We ran PBEsol ΔSCF on r²SCAN+rVV10 geometries on a Cl atom (bonded to Al, and to Zn of the surface; Cl-Al 2.38 Å, Cl-surface Zn 2.30 Å) of intact adsorbed AlCl3 on hydroxylated wurtzite ZnO(0001), with 5.6 bridging OH per nm² (coverage 0.92 per nm²) (remark: not checked against measurements; the slab has an unscreened polarization field; partly dissociated, with a bond stretched by over 18%; at best metastable, as a reacted form is lower; a bond of the surface opens) and found that its Cl 2p3/2 XPS chemical shift referenced to the Cl atom bonded to Al in the free AlCl3 molecule is -4.31 eV.